Simulation summary

CaLaCu2As2 in P-3m1, on the lattice of CaLaPd2As2 | DFT (r2SCAN) | avg. NN distance rNN: 2.722 Å | Cu-site bond length averaged over the 3 nearest neighbours: 2.493 Å
wolframite-type scandium tantalate, +2% uniaxial strain along [100], other dimensions held | DFT (r2SCAN) | avg. NN distance rNN: 1.961 Å | minimum first-shell coordination distance d_min of Sc: 2.097 Å | maximum first-shell bond length around scandium: 2.198 Å